{"formula": "the reaction Mo(acac)* + O* → Mo(CH3C(O)CHC(CH2)O)* + OH* on Mo(321)", "case": "acac: acetylacetonate", "xc": "RPBE//rev-vdW-DF2", "remark": "this method puts whole depositions too far uphill", "reaction energy at infinite separation of the adsorbed species [eV]": 0.09}